DFT results

compound	space group	method	remark	elongation ratio of the Wulff shape	Wulff shape flatness	Wulff area fraction of the main facet family [%]	weighted surface energy γ̄ (Wulff shape) [J/m²]	formation energy of a 5 nm nanoparticle [eV/atom]	sphericity of the Wulff shape
V₂MoRu	Fm3̄m, no. 225	r2SCAN+rVV10	-	1	1	43	3.507	0.059	0.97
Ag₂PbSe₂S	Cmc2₁, no. 36	r2SCAN+rVV10	with most of the surface rearranged	1.09	1.27	51	0.264	-0.071	0.91